According to rev-vdW-DF2, Hf(MeCp)(NH) adsorbed on Hf/N-terminated HfN(100) has a shortest adsorbate-to-substrate Hf–N bond distance of 2.12 Å, a nearest-neighbour distance from adsorbate Hf to surface Hf of 3.07 Å, a shortest adsorbate-to-substrate N–Hf bond distance of 2.11 Å, a longest intra-adsorbate Hf-C bond length of 2.56 Å, a longest C–C bond in the adsorbed species of 1.50 Å and a d(Hf–N) in the adsorbate of 2.01 Å.

According to rev-vdW-DF2, Hf(OEt)4 adsorbed on bare TiN(100) (coverage 0.56 × 10¹⁴ cm⁻², molecular state) has a shortest Hf(adsorbate)-N(surface) bond length of 1.99 Å.